Simulation summary

Within ωB97X-D3(BJ), the gas-phase reaction MoO2Br2 + Si(OCH3)(OSiH3)3 → MoO(OSi(OSiH3)3)(CH3O)Br2 (second reactant: a molecular model of a methoxy group; surface modeled: silica) is found to have a transition-state entropy at 298 K and 1 bar (relative to the separated reactants, singlet path) of -238.6 J/(mol K) and a zero-point contribution to the transition-state enthalpy (relative to the separated reactants, singlet path) of 6.2 kJ/mol.